| Compound | Space group | System | Method | Result |
|---|---|---|---|---|
| Ta2Mn2IrRh3 | Fmmm | - | PBEsol | formation energy referenced to the P4/mmm phases of TaMnIr2 and TaMnRh2 -3.452 meV/atom; ν_VRH 0.278; aggregate compressional wave velocity V_P 5.442 km s⁻¹; v_t (polycrystal) 3.020 km s⁻¹; Debye temperature Θ_D from the average sound velocity 416.0 K |
| TaVIr2O8 | Immm | +1% biaxial strain in the (001) plane, other dimensions held | PET-OMat-S (machine-learned potential) | softest optical mode frequency at q = 0 (negative if unstable) 108.7 cm^-1 |